{"compound": "HfZr₂Co₃Zn₃In₃", "space_group": "Imm2", "method": "r²SCAN", "volume [Å³/atom]": 16}
{"compound": "Ti3Sn", "space_group": "Pm-3m", "system": "+0.5% uniaxial strain along [111]", "method": "HSEsol", "density of states within about 0.2 eV of the Fermi energy [states/eV per atom]": 0.822, "strain-induced change in total energy [meV atom⁻¹]": 0.357, "applied uniaxial stress (σ > 0 for tension) [GPa]": 1.267}
{"compound": "L12 Ni₃Co", "space_group": "Pm3̄m", "system": "+0.8% biaxial strain in the (001) plane", "method": "SOGGA", "remark": "without LO-TO splitting", "ω_max(Γ) [1/cm]": 296}
{"compound": "Sn₄SSe₂Te", "space_group": "Cmmm", "method": "PBEsol", "G_Hill [GPa]": 29.54, "Hill-averaged Young's modulus [GPa]": 74.95, "Poisson's ratio (Voigt–Reuss–Hill average)": 0.269, "longitudinal acoustic velocity (polycrystalline average) [km/s]": 3.892, "polycrystalline transverse sound velocity [km/s]": 2.188, "Debye characteristic temperature from elastic data [K]": 242.6}
{"compound": "Ti₂AsS₂", "space_group": "C2/m", "method": "r²SCAN+rVV10", "density of states within about 0.4 eV of the Fermi energy [states/eV per atom]": 0.712}
{"compound": "LaRhNiGa2", "space_group": "I-4m2", "method": "PET-OMat-S (machine-learned potential)", "remark": "without LO-TO splitting", "ω_max(Γ) [1/cm]": 247}
{"compound": "Zn3CdBi2P2N8", "space_group": "P1", "method": "PBEsol", "electron effective mass m* [m_0]": 0.53}
{"compound": "V4Pt", "space_group": "C2/m", "method": "LDA", "density of states within about 0.2 eV of the Fermi energy [states/eV per atom]": 1.096}
{"compound": "Hf₂AuC", "space_group": "R3m", "method": "PET-OMAD-S (machine-learned potential)", "volume [Å³/atom]": 16}
{"compound": "TaCuAl", "space_group": "Imma", "method": "SOGGA", "formation energy [eV/atom]": -0.3}
{"compound": "AgFeS₂", "space_group": "I4̄", "method": "HISS", "softest optical mode frequency at q = 0 (negative if unstable) [1/cm]": 44.81}
{"compound": "CdZn₄Te₅", "space_group": "R3m", "method": "r²SCAN", "formation energy [eV/atom]": -0.6}
{"compound": "GaAlNP", "space_group": "Pmc2₁", "system": "at 9 GPa", "method": "MS0", "computed band gap [eV]": 0.7}
{"compound": "Sc2NiAs", "space_group": "Amm2", "method": "r²SCAN-L", "volume [Å³/atom]": 18}
{"compound": "Ba₃FeBi₂O₉", "space_group": "P3̄m1", "system": "at 1.5 GPa", "method": "r²SCAN", "remark": "without LO-TO splitting", "ω_max(Γ) [1/cm]": 576}
{"compound": "HfTe2", "space_group": "P63mc", "system": "-2% biaxial strain in the (0001) plane", "method": "MS0", "density of states within about 0.2 eV of the Fermi energy [states/eV per atom]": 0.287}